Calculated properties

NiAs-type NbS was studied in AM05, where its N(E) within ~0.2 eV of EF equals 0.690 states/eV per atom and its average vF equals 5.263 10⁵ m/s.

Within PBEsol, ordered In₀.₃₇₅Ga₀.₃₇₅Al₀.₂₅As in R3m is found to have a lowest zone-center optical phonon frequency (negative if imaginary) of 25.61 1/cm, an average lattice thermal conductivity at 300 K of 12.59 W/m-K, a κL (⊥ c, 300 K) of 14.85 W/m-K, a lattice contribution to the c-axis thermal conductivity at 300 K of 8.061 W/m-K and a directionally averaged lattice thermal conductivity at 300 K without isotope scattering of 12.66 W/m-K.

MgNa₂Cl₄ in Cmmm was studied in SevenNet-l3i5 (machine-learned potential), where its volume per atom equals 25.1 Å³ per atom.

Within HSEsol, AlPd₂Mg₂ in Immm (+1.5% strain applied along the [001] axis) is found to have a N(E) within ~0.2 eV of EF of 0.324 states/eV per atom.

V₃Hf₃C₅N in P4/mmm was studied in MACE-MPA-0 (machine-learned potential), where its VRH shear modulus G equals 162.9 GPa, its polycrystalline Young's modulus (Hill) equals 403.3 GPa, its elastic stiffness coefficient c11 equals 470.0 GPa, its elastic stiffness coefficient c12 equals 190.1 GPa, its elastic stiffness coefficient c13 equals 101.8 GPa and its elastic stiffness coefficient c33 equals 584.2 GPa.

Within HSE06, PdBaTe in I4₁md is found to have a volume per atom of 29.5 Å³ per atom.

PdIrY₂C in P4/mmm was studied in LDA, where its formation enthalpy equals -0.66 eV/atom.

InPdRuCd in F4̄3m was studied in MS2, where its calculated band-gap energy equals 0.00 eV.

Within PET-OMat-S (machine-learned potential), Hg₂CdSSe₂ in Cmc2₁ is found to have a VRH shear modulus G of 14.96 GPa, a polycrystalline Young's modulus (Hill) of 40.40 GPa, a ν (Hill average) of 0.351, a longitudinal acoustic velocity (polycrystalline average) of 3.123 km s⁻¹, a transverse sound velocity vt of the polycrystalline aggregate of 1.498 km s⁻¹ and a ΘD (elastic) of 162.8 K.

Mg4ZnS4Se in R3m was studied in PBEsol, where its low-frequency dielectric constant equals 7.3.

Within rev-vdW-DF2, Sn₃WS₃Se₅ in P3m1 (remark: doubtful: it includes the strain energy of another functional's geometry) is found to have a formation enthalpy of -0.28 eV/atom.

Mg2CaI6 in C2/m was studied in r2SCAN+rVV10, where its formation enthalpy equals -1.69 eV/atom.

Within r2SCAN+SOC, Ir₃Mg₂Sb in P3̄m1 is found to have a volume per atom of 15.4 Å³ per atom.

Within HSE06, BaAl2S2Se2 in Cccm is found to have a formation enthalpy of -1.58 eV/atom.

Ba₂SeH₂ in P3̄m1 (at p = 4 GPa) was studied in r2SCAN+D4, where its lowest zone-center optical phonon frequency (negative if imaginary) equals 79.67 1/cm, its average high-frequency dielectric constant equals 4.322, its n_avg (long-wavelength limit, mean over directions) equals 2.079 and its ne − no equals -0.006.

AgF in P6₃/mmc ((0001) biaxial strain, ε = -1.2%) was studied in HSE06 (remark: doubtful: it relaxed to a cell whose proportions differ from the given one's by over 8%; without LO-TO splitting), where its ω_max(Γ) equals 326 1/cm.